formula & case & functional & lowest Wiberg bond order from Ni to the ligand's amine N & highest Wiberg bond order from Ni to the ligand's amine N & lowest Wiberg bond order from Ni to water & highest Wiberg bond order from Ni to water \\
\hline
aqueous [Ni(C4H13N3)(H2O)3]²⁺ & octahedral, triplet, ligand bound by 3 amine N; ligand, in any protonation state: diethylenetriamine & ωB97M-V/SMD//B3LYP-D4 with no outer waters & 0.22 & 0.23 & 0.13 & 0.14 \\